Task: estimate the r2SCAN result for LaHoAl4 [P6/mmm] (remark: 4f moments left out).
Answer: net spin moment 0.00 μB per atom

Q: What does r2SCAN give for GaO(OH) [Cmc21, no. 36]?
A: The net spin moment is 0.00 μB per atom.